Calculated properties

When NaLi2BrI2 (I4/mmm) (at 4 GPa) is calculated with HSE, the cell volume per atom is 23 Å3/atom.
When Hf4Al2CB (P-3m1) is calculated with GGA-PBEsol, the cell volume per atom is 17 Å3/atom.